We ran r2SCAN+rVV10 on orthorhombic AuSn$_4$ (110) on a rhombohedral NaN$_3$ (01$\bar{1}$2) substrate and found that its shortest distance across the interface is 2.84 Å and its interface dipole potential is 0.422 eV.

When tetragonal InGaSb$_2$ (100) [zincblende (110)] on a chalcopyrite CuAlTe$_2$ (001) substrate is calculated with r2SCAN+rVV10, the shortest distance across the interface is 2.50 Å and the interface dipole potential is -0.882 eV.

When cubic BP (110) on a rhombohedral B$_6$As (10$\bar{1}$1) substrate is calculated with r2SCAN+rVV10, the shortest distance across the interface is 1.81 Å and the interface dipole potential is -0.0300 eV.

We ran r2SCAN+rVV10 on hexagonal TaB$_2$ (10$\bar{1}$2) on a trigonal SrMg$_2$N$_2$ (10$\bar{1}$1) substrate, fit 3 and found that its shortest distance across the interface is 1.99 Å and its interface dipole potential is 2.75 eV.

When cubic NaCl (100) on a rhombohedral LaAlO$_3$ (01$\bar{1}$2) substrate is calculated with r2SCAN+rVV10, the shortest distance across the interface is 2.24 Å.

We ran r2SCAN+rVV10 on orthorhombic Pd$_3$B (010) on an orthorhombic Sr$_2$Sn (100) substrate and found that its shortest distance across the interface is 2.78 Å and its interface dipole potential is 2.23 eV.

We ran r2SCAN+rVV10 on P63/mmc Zn(0001) on I41/amd ThSiO4(100) and found that its shortest distance across the interface is 2.11 Å and its interface dipole potential is 0.520 eV.

We ran r2SCAN+rVV10 on hexagonal Ru$_2$B$_3$ (10$\bar{1}$0) on a hexagonal AlN (10$\bar{1}$0) substrate and found that its shortest distance across the interface is 1.41 Å and its interface dipole potential is 1.27 eV.

When I4/mmm In(001) on Pmn21 Cu3PSe4(110) is calculated with r2SCAN+rVV10, the shortest distance across the interface is 2.63 Å and the interface dipole potential is -0.258 eV.

When body-centered cubic Na (110) on a trigonal CaMg$_2$Bi$_2$ (0001) substrate is calculated with r2SCAN+rVV10, the shortest distance across the interface is 3.17 Å and the interface dipole potential is 0.00894 eV.

When tetragonal CdAs$_2$ (100) on a cubic C (111) substrate is calculated with r2SCAN+rVV10, the shortest distance across the interface is 2.06 Å.

When α-Tl (10$\bar{1}$1) on an orthorhombic Rb$_2$PtS$_2$ (011) substrate is calculated with r2SCAN+rVV10, the shortest distance across the interface is 3.05 Å and the interface dipole potential is 1.65 eV.

We ran r2SCAN+rVV10 on tetragonal Sr$_3$Ti$_2$O$_7$ (001) on a cubic Si (100) substrate and found that its shortest distance across the interface is 1.73 Å and its interface dipole potential is -4.05 eV.

When cubic CdS (100) on a cubic Si (100) substrate is calculated with r2SCAN+rVV10, the shortest distance across the interface is 2.15 Å and the interface dipole potential is 1.30 eV.

We ran r2SCAN+rVV10 on hexagonal MnAs (10$\bar{1}$0) on a tetragonal Cu$_2$HgGeS$_4$ (001) substrate and found that its shortest distance across the interface is 2.40 Å and its interface dipole potential is -0.0249 eV.

When trigonal Ge$_2$Sb$_2$Te$_5$ (0001) on an orthorhombic Au$_2$O$_3$ (110) substrate is calculated with r2SCAN+rVV10, the shortest distance across the interface is 1.90 Å and the interface dipole potential is -1.41 eV.

We ran r2SCAN+rVV10 on tetragonal Zr$_2$Ni (110) on a trigonal ZrSe$_2$ (0001) substrate and found that its shortest distance across the interface is 2.62 Å and its interface dipole potential is -1.79 eV.

We ran r2SCAN+rVV10 on P-3m1 Sb2Te(0001) on P41212 TeO2(101) and found that its shortest distance across the interface is 3.23 Å and its interface dipole potential is -0.0691 eV.

We ran r2SCAN+rVV10 on orthorhombic FeAl$_6$ (001) on an orthorhombic InGaN$_2$ (010) [wurtzite (10-10)] substrate and found that its shortest distance across the interface is 1.79 Å and its interface dipole potential is -0.0715 eV.

When cubic NaCl (100) on a cubic C (100) substrate is calculated with r2SCAN+rVV10, the shortest distance across the interface is 2.58 Å.

When tetragonal TaO$_2$ (100) on a rhombohedral ZnSnF$_6$ (01$\bar{1}$2) substrate is calculated with r2SCAN+rVV10, the shortest distance across the interface is 2.01 Å and the interface dipole potential is -0.922 eV.

When C2/c Pd5B2(100) on P42/m La2Pd2O5(110) is calculated with r2SCAN+rVV10, the shortest distance across the interface is 1.37 Å and the interface dipole potential is 2.27 eV.

We ran r2SCAN+rVV10 on orthorhombic TiSi (001) on an orthorhombic FeP$_2$ (010) substrate and found that its shortest distance across the interface is 2.26 Å and its interface dipole potential is -1.22 eV.

We ran r2SCAN+rVV10 on cubic ZrN (100) on a NaCl-type LiI (100) substrate, fit 2 and found that its shortest distance across the interface is 3.17 Å and its interface dipole potential is 0.0883 eV.

When cubic YB$_6$ (110) on a hexagonal CdS (11$\bar{2}$0) substrate is calculated with r2SCAN+rVV10, the shortest distance across the interface is 1.88 Å and the interface dipole potential is 0.744 eV.

We ran r2SCAN+rVV10 on P-31m Ta2N(0001) on P-3m1 BaMg2Sb2(0001) and found that its shortest distance across the interface is 2.77 Å and its interface dipole potential is 1.70 eV.

We ran r2SCAN+rVV10 on Pm-3m ScPt3(110) on Fm-3m RbBr(110) and found that its shortest distance across the interface is 2.65 Å and its interface dipole potential is 1.85 eV.

We ran r2SCAN+rVV10 on tetragonal Ta$_2$Se (001) on a hexagonal ZnO (10$\bar{1}$0) substrate and found that its shortest distance across the interface is 3.08 Å and its interface dipole potential is -0.883 eV.

We ran r2SCAN+rVV10 on Pm-3m SrMg(100) on I4/mmm Ba2SnO4(001) and found that its shortest distance across the interface is 2.02 Å and its interface dipole potential is 2.83 eV.

When fcc Cu (100) on a hexagonal GaN (11$\bar{2}$0) substrate is calculated with r2SCAN+rVV10, the shortest distance across the interface is 2.02 Å and the interface dipole potential is -0.00147 eV.

We ran r2SCAN+rVV10 on face-centered cubic Au (110) on a tetragonal Pb$_2$ZrTiO$_6$ (100) [perovskite (110)] substrate, fit 2 and found that its shortest distance across the interface is 2.14 Å.

We ran r2SCAN+rVV10 on Fm-3m Au(111) on I41/a SrWO4(112) and found that its shortest distance across the interface is 2.29 Å and its interface dipole potential is 0.315 eV.